Calculated properties

- NaLiTe in Pnma: r2SCAN+rVV10 occupation n_5s per Te atom 1.8, tellurium 5s band centre (filled states only, valence band top at zero) -9.81 eV, occupation n_5p per Te atom 5.3, tellurium 5p band centre (filled states only, valence band top at zero) -1.36 eV
- Ru2CaGeP in I4mm, tetragonal: r²SCAN electric field gradient (EFG) Vzz at calcium nuclei -2.90 ×10²¹ V/m², asymmetry parameter of the electric field gradient at Ca 0.00, absolute value of eQV_zz/h at the calcium nucleus 2.86 MHz, highest ν_NQR(Ca) 0.614 MHz, electric field gradient (EFG) Vzz at ruthenium nuclei 4.86 ×10²¹ V/m², asymmetry parameter of the electric field gradient at Ru 0.24
- GaFe3Li4O8 in R-3m, rhombohedral: r2SCAN+U DOS effective mass md* of the conduction band 7.6 m_e, conduction band effective density of states Nc at 300 K 5.2e+20 per cm³, ΔE to next CB (same spin) 0.00 eV, valence-band hole effective mass 3.4 m_e, effective hole mass for density of states calculations 7.2 m_e, valence band effective density of states Nv at 300 K 4.9e+20 per cm³
- AgKCsSb in P21/m, monoclinic: r2SCAN+SOC r2SCAN band gap with spin-orbit coupling 1.23 eV
- RhRu2YB2 in Cmmm, orthorhombic: r²SCAN occupation n_2p per B atom 2.4, normalized first moment of the occupied B 2p projected density of states about EF -3.98 eV
- ordered PtGe0.5Si0.5 in Pmc21, orthorhombic: r²SCAN average Bader volume per Pt atom 19.4 Å^3, average Bader volume per Ge atom 13.1 Å^3, average Bader volume per Si atom 11.1 Å^3
- Cu4Pd3Ni in Immm, orthorhombic: r²SCAN average Bader volume per Ni atom 11.1 Å^3, average Bader volume per Pd atom 15.3 Å^3, average Bader volume per Cu atom 11.3 Å^3
- Al8Au3Ca3 in C2/m, monoclinic: r²SCAN elastic stiffness constant C46 -9.9 GPa
- Ga9Ir4Sc11 in Cmmm, orthorhombic: r²SCAN average Bader volume per Sc atom 11.5 Å^3, average Bader volume per Ir atom 24.8 Å^3, average Bader volume per Ga atom 23.7 Å^3
- MnRb3O4 in C2, monoclinic: r2SCAN+U hole effective mass mh* normal to the (001) plane 5.9 m_e, hole effective mass along [100] 16 m_e, hole effective mass along b 22 m_e
- double perovskite OsYSr2O6: r2SCAN shifted to the HSE06 gap index of refraction at 589 nm along a principal axis tilted 8° from a 2.23, RI at 589 nm (along b) 2.23, n (λ = 589 nm, E nearly ⊥ ab) 2.31
- GaPdHf4 in I422, tetragonal: r²SCAN E_form -0.44 eV/atom